We ran r2SCAN meta-GGA on Zn2IrSr (space group #194) and found that its DOS within ~0.4 eV of EF is 0.503 states/eV per atom.
When InCu6Ag (space group #187) is calculated with MS-PBEl, the DOS within ~0.4 eV of EF is 0.263 states/eV per atom.
When RbF2 (space group I4/mmm) is calculated with r2SCAN meta-GGA, the DOS within ~0.4 eV of EF is 0.869 states/eV per atom.
When SnCuScSe2Te (space group #63) is calculated with r2SCAN meta-GGA (remark: doubtful: the average over energy may be far from the value at the Fermi level itself, and can even change the other way), the DOS within ~0.4 eV of EF is 0.077 states/eV per atom.
When a neutral vacant Ag site (Va_Ag) in In3Ag2RhLa3 (space group #157) (supercell of 27 atoms) is calculated with optB88-vdW, the DOS within ~0.4 eV of EF is 0.926 states/eV per atom.
When a neutral vacant Pt site (Va_Pt) (site 1 of 4) in Al2Pt9Mg (space group #123) (supercell of 48 atoms) is calculated with HSE12s, the DOS within ~0.4 eV of EF is 0.530 states/eV per atom.
When Nb incorporated on the Sn sublattice (Nb_Sn) in Heusler SnCo2Mn (1 of 8 replaced) is calculated with DFT-LDA, the DOS within ~0.4 eV of EF is 0.523 states/eV per atom, the spin polarization near the Fermi level is 27.88 %, the total spin moment per cell is 40.97 Bohr magnetons and the maximum atom-resolved spin moment is 3.218 Bohr magnetons.
When a neutral vacant Ru site (Va_Ru) in RuMo3 (space group #223) (supercell of 32 atoms) is calculated with TM, the DOS within ~0.4 eV of EF is 1.058 states/eV per atom.